Within RPBE//r2SCAN+rVV10, the etch step (*Si)GeH3 + HF(g) → *SiH + GeH3F(g) (HF breaking the last Ge-Si back bond) on Si(111), with one H on each top Si atom (1.15 nm² cell) (remark: r2SCAN+rVV10 missed its lab check on barriers) is found to have an intrinsic activation energy (relative to the adsorbed reactant) of 1.90 eV, an energy of the TS referenced to the separated reactants of 1.91 eV and a barrier for the reverse step, starting from the adsorbed products of 2.07 eV.

The initial uptake of bis(ethylcyclopentadienyl)ruthenium after the inhibitor butanal (100 Pa; a full layer wherever it stays) on bare Ru(0001) vs. a-TiO2 (4.1 OH/nm²) (P_prec = 10 Pa) was studied in transition-state theory on r2SCAN+rVV10 (no better than guessing on published processes) (remark: this method missed its lab check on sticking probabilities; first steps on ideal surfaces, not a film's selectivity; one patch of a glass that a learned potential made; this approach missed its lab check on selectivity; uptake on Ru(0001) is rough; uptake on TiO2 is rough), where its log10 of the uptake rate ratio of Ru(0001) to TiO2 at 250 °C equals 0.2 and its log10 of the uptake rate ratio of Ru(0001) to TiO2 at 350 °C equals -0.3.